| crystal | space group | case | theory | remark | result |
|---|---|---|---|---|---|
| monoclinic Li₃BN₂ | - | point defect Bᵢ | r2SCAN with HSE06 band edges | further charges may be stable | (+/3+) CTL above the VBM 2.20 eV; (0/+) CTL above the VBM 2.90 eV; (0/+) CTL below the CBM 1.80 eV; (-/0) CTL above the VBM 2.95 eV; (-/0) CTL below the CBM 1.75 eV |
| ZnAs (010) [Pbca]/SrTiO₃ (110) [Pm3̄m] interface | - | - | r2SCAN+rVV10 with HSE06 band edges | - | valence band step from the substrate to the film 2.36 eV; conduction band step from the substrate to the film -0.07 eV |
| SnAu₃P₇ | P2₁/m | electrons as charge carriers | HSE06 with spin–orbit coupling | - | maximum power factor per unit relaxation time (PF/τ) for Seebeck magnitudes ≥ 100 μV/K at room temperature 5.6 ×10¹⁰ W/(m K² s); maximum power factor per unit relaxation time (PF/τ) for Seebeck magnitudes ≥ 100 μV/K at 900 K 32 ×10¹⁰ W/(m K² s) |
| PtPdV₂ | P4/mmm | - | DFT-r2SCAN | - | EFG V_zz (Pt) -0.66 ×10²¹ V/m²; η of the EFG at Pt 0.00 |